{"formula": "BiLa₂O₂", "sg": "I4/mmm, #139", "xc": "r²SCAN", "remark": "metallic, and in good metals electrons carry most of the heat", "bulk over shear modulus": 2.04, "longitudinal sound speed [km/s]": 3.81, "transverse sound speed [km/s]": 2.07, "mean sound speed [km/s]": 2.31, "Debye temperature [K]": 240, "minimum lattice thermal conductivity [W/(m K)]": 0.54}
{"formula": "NaTe₆Tl₃U₂", "sg": "C2/m, #12", "xc": "r2SCAN+rVV10", "states at Fermi level with spin-orbit coupling [per eV per atom]": 0.18}
{"formula": "Co₂O₇Pt₂", "sg": "Fd-3m, #227", "xc": "r2SCAN+U", "states at the Fermi level [per eV per atom]": 0.35}
{"formula": "ErPd3S4", "sg": "Pm-3n", "xc": "r²SCAN", "bulk modulus [GPa]": 118}